Simulation summary

ωB97M-V//ωB97X-D3(BJ) gives gaseous In(NEtMe)3 (name: tris(ethylmethylamido)indium) a cation energy change on optimisation from the neutral molecule's geometry of -0.52 eV. r2SCAN ΔSCF on r2SCAN+rVV10 geometries predicts that an O atom (in C5MoO5; bonded to C, and to 2 Mo of the surface) of the adsorbed product of the step Mo(CO)6 → Mo(CO)5* + CO* on clean Mo(110) surface (coverage 0.89 × 10¹⁴ cm⁻²) (remark: its lab check passed, but had no case like this; the product may have lower forms) has a binding energy of the O 1s photoemission line (zero at the Fermi level, calibrated using one measured line) of 531.25 eV. transition-state theory on optB88-vdW//r2SCAN+rVV10 predicts that MoO2Cl2 adsorbed on a full inhibitor layer of aniline (bound by aniline + OH* → C6H6N* + H2O; 4.2 per nm²) on amorphous HfO2 with 6.7 OH per nm² (1.19 nm² cell, gas at 10 Pa) (remark: not checked against measurements; one patch of a glass that a learned potential made; with estimated vibrations) has a log10 θ$_{eq}$ of the intact molecule at 400 °C, neglecting reactions of -9.0. DFT (r2SCAN) gives Li on Ga's site next to interstitial H in β-Ga2O3 in C2/m (in its lowest form at each charge) (remark: not checked against measurements) a lowest principal elastic dipole moment at charge -1 and E$_{F}$ = E$_{v}$ (positive sign: defect expands the lattice) of -0.6 eV, an intermediate principal value of the elastic dipole tensor (positive = expansive) for charge state -1, Fermi level at the VBM of 1.4 eV and a largest elastic dipole eigenvalue at charge -1, Fermi energy at the valence-band maximum (positive if the lattice expands) of 3.9 eV. ωB97M-V//ωB97X-D3(BJ) predicts that the homogeneous gas-phase silylation step Pt(CH$_{3}$)$_{2}$(CO)$_{2}$ + SiH$_{4}$ → Pt(SiH$_{3}$)(CH$_{3}$)(CO)$_{2}$ + CH$_{4}$ (remark: not checked against measurements) has a relative enthalpy ΔH of the singlet TS in step 1 of 2 at 298 K (separated reactants as zero) of 91.4 kJ/mol. r2SCAN ΔSCF gives an In atom (neighbours O at 2.16, 2.23, 2.26, 2.27 and 2.29 Å; H at 1.80 Å; nearest metal Ga at 3.17 Å; 1.8 Å from the defect) at an O vacancy holding one H (charge -1; as H on metal; the missing O was bonded to 3 In; nearest metals In at 1.6 Å, In at 2.1 Å, In at 2.2 Å, Ga at 2.9 Å and Ga at 3.5 Å) in non-crystalline InGaZnO$_{4}$ formed by cooling at 3 kelvin per picosecond (remark: not checked against measurements; a learned potential made the glass; metals trap two of the electrons, and in HSE06 such forms are almost never as stable as charge +1; without the cell's charged background, about 0.2 eV higher per unit of positive charge) an In 3d core-level binding energy shift relative to the In average in the defect-free film of 0.01 eV. DFT (r2SCAN) gives an In atom (bonded to 5 O; 2.64 Å from the defect) at an O vacancy holding two H (charge +2; as one H on metal and a hydroxyl; the missing O was bonded to 4 In; nearest metals In at 2.0 Å, In at 2.1 Å, In at 2.7 Å, In at 2.8 Å and In at 3.8 Å) in glassy In$_{2}$O$_{3}$ (remark: not checked against measurements; a learned potential made the glass; without the cell's charged background, about 0.2 eV higher per unit of positive charge; with the core hole its sign may differ) an initial-state In 1s core-level binding energy shift relative to the In average in the defect-free film of 0.14 eV and an initial-state In 1s core-level binding energy shift relative to the same atom in the defect-free structure of 0.38 eV. harmonic transition-state theory on rev-vdW-DF2 gives the reaction CHCHO* → HCO* + CH* on Ir(111) (remark: this method missed its lab check on barriers) a log10 of the forward rate coefficient in s⁻¹ at 200 °C of 7.0, a log10 of the forward rate coefficient in s⁻¹ at 300 °C of 8.1, a log10 of the forward rate coefficient in s⁻¹ at 400 °C of 8.8 and a log10 k$_{b}$ (s⁻¹ per site, unit coverages) at 300 °C of 3.7.